Formula  Symmetry  System  Method  Remark  Voronoi spin population of the atom [electrons]
Si  -  Mo_{Si} center, charge -1, spin 1/2, about D2d symmetry, nucleus: Si with 4 Si at 2.35 to 2.36 Å, 5.94 Å from the atom with the most spin, mean of 4 alike  DD-PBE0 on HSE06 geometries  -  0.003
monoclinic HfO2  P21/c  Zr on Hf's site, charge -1, spin 1/2, about C1 symmetry, nucleus: Hf with 7 O at 2.06 to 2.25 Å, 3.41 Å from the atom with the most spin  r2SCAN on HSE06 geometries  -  0.033
4H-SiC  P63mc, no. 186  (V_{Si}–O_{i}) defect complex, 4H polytype, charge -1, spin 1/2, on the hexagonal site of Si, about Cs symmetry, nucleus: Si with 4 C at 1.84 to 1.90 Å, 1.84 Å from the atom with the most spin  PBEsol on HSE06 geometries  -  0.008
α-quartz SiO2  P3221  Hf on Si's site next to interstitial H, charge 0, spin 1/2, about C1 symmetry, nucleus: Si with 4 O at 1.60 to 1.62 Å, 3.7 Å from the atom with the most spin  r2SCAN on HSE06 geometries  this charge is never the stable one  0.003